According to HSE06, NaAl2TaO6 (space group R-3, rhombohedral) (remark: doubtful) has an average electron effective mass of 1.79 mₑ.
At the mTASK level, Bi2PS2 (space group C2/m) (remark: doubtful) shows an average electron effective mass of 0.27 mₑ.
At the r2SCAN+D3(BJ) level, C2ClNO (space group P-1) (at 0.5 GPa) shows an average electron effective mass of 2.96 mₑ.
According to PBEsol, MgZnSnO4 (space group Cm, monoclinic) has an average electron effective mass of 0.26 mₑ.
At the LDA level, BaAlInPo4 (space group P4222) shows an average electron effective mass of 0.23 mₑ.
At the r2SCAN level, Pb6CdSnTe8 (space group P2/m, monoclinic) shows an average electron effective mass of 0.16 mₑ.
At the r2SCAN+D3(BJ) level, AuC2N3 (space group Cmcm, orthorhombic) shows an average electron effective mass of 0.27 mₑ.
According to PBEsol, CsScSSe (space group R3m, rhombohedral) has an average electron effective mass of 0.49 mₑ.
At the r2SCAN+D3(BJ) level, C6H11AuCl2S3 (space group P2_12_12_1, orthorhombic) (+1% uniaxial strain along [001]) shows an average electron effective mass of 2.33 mₑ.
According to r2SCAN+D3(BJ)-ATM, C7H3ClN2O2 (space group P-1, triclinic) (at 1.5 GPa) (remark: doubtful) has an average electron effective mass of 7.37 mₑ.
According to TASK, Pb3Be3S2Se4 (space group Cm, monoclinic) (-0.75% uniaxial strain along [010]) (remark: doubtful) has an average electron effective mass of 1.06 mₑ.
According to rVV10, C28Cl14O6 (space group P2_1/c, monoclinic) (remark: doubtful) has an average electron effective mass of 5.76 mₑ.
At the TASK level, COSe (space group R3m, rhombohedral) (+3% biaxial strain in the (10-10) plane) (remark: doubtful) shows an average electron effective mass of 3.37 mₑ.
According to PBEsol, wurtzite BP has an average electron effective mass of 0.34 mₑ. Experimentally, BP (zincblende, F-43m) has an electron mass of 0.67 m_e (300 K).
At the LAK level, PbZn4S3Se2 (space group R3m, rhombohedral) shows an average electron effective mass of 1.07 mₑ.
At the TASK level, BeCd5Te6 (space group P3m1, trigonal) shows an average electron effective mass of 0.16 mₑ.